First-principles data

According to SevenNet-0 (machine-learned potential), Ta3Zn2N (P4132) has a B0 of 217 GPa.
At the r2SCAN level, Al2PSb (#31) shows a B0 of 69 GPa.
According to HSE06, NaSr4B3N6 (#229) has a B0 of 77 GPa.
According to MACE-MPA-0+D3(BJ) (machine-learned potential), Sr8S2TeSe5 (#71) has a B0 of 46 GPa.
According to PET-OMat-S (machine-learned potential), Sc4Rh8Zn2InGe (#12) has a B0 of 152 GPa.
According to PET-OMAD-S (machine-learned potential), intermetallic W2RuIr (#12) has a B0 of 318 GPa.
At the PBEsol level, Pd8Ga2Ge (Immm) shows a B0 of 175 GPa.
According to SevenNet-0 (machine-learned potential), W2Mo2Ru10AgIr (#44) has a B0 of 291 GPa.
According to r2SCAN, Y3BiTe2 (yttrium bismuth telluride) (#12) has a B0 of 63 GPa.
At the r2SCAN level, GaSi2P (#122) shows a B0 of 86 GPa.
At the PET-OMAD-S (machine-learned potential) level, Cs2SrSn2S4 (cesium strontium tin sulfide) (#12) shows a B0 of 22 GPa.
At the PET-OMAD-S (machine-learned potential) level, Zr2HfNbSi4Bi4 (#107) shows a B0 of 106 GPa.
At the Stillinger-Weber (force field) level, Hg2ZnSeTe2 (Cm) shows a B0 of 50 GPa.
At the MACE-MPA-0 (machine-learned potential) level, Ag3TeSe4 (#31) shows a B0 of 29 GPa.
At the r2SCAN level, intermetallic Zr4Au4AlGa3 (#215) shows a B0 of 128 GPa.
According to EAM (force field), intermetallic Co2Ni4CuPt3 (#5) has a B0 of 196 GPa.
According to PET-OMat-S (machine-learned potential), CdInGaSiAs4 (#82) has a B0 of 55 GPa.
According to PBEsol, ZrPt7Si2 (I4/mmm) has a B0 of 240 GPa.
At the PET-OMAD-S (machine-learned potential) level, intermetallic MgRh2Al (#123) shows a B0 of 150 GPa.
According to PET-OMat-S+D3(BJ) (machine-learned potential), PbBrI (#189) has a B0 of 37 GPa.
At the PET-OMat-S (machine-learned potential) level, Mn2ZnC (manganese zinc carbide) (#194) shows a B0 of 149 GPa.
According to HSE06, Na3TeH (Pm-3m) has a B0 of 26 GPa.
According to PBEsol, lanthanum orthotantalate (#15) has a B0 of 144 GPa.
At the PET-MAD-S 1.6 (machine-learned potential) level, intermetallic La3Ga4 (#71) shows a B0 of 55 GPa.
At the PET-MAD-S 1.6 (machine-learned potential) level, BeHg2ZnSeTe3 (#6) shows a B0 of 46 GPa.
According to r²SCAN+D3(BJ), arsenic monoxide (#2) has a B0 of 37 GPa.
At the PBEsol level, BaGaAlS4 (P4/nbm) shows a B0 of 35 GPa.
According to PBEsol, TiSiSb (#129) has a B0 of 121 GPa.
According to MACE-MPA-0 (machine-learned potential), VTaGe (vanadium tantalum germanide) (#189) has a B0 of 195 GPa.
At the PBEsol level, intermetallic TaNiCu (#187) shows a B0 of 215 GPa.
At the MEAM (force field) level, Fe3Pt (P63/mmc) shows a B0 of 200 GPa.
According to PBEsol, intermetallic Sc4IrCo2 (#166) has a B0 of 111 GPa.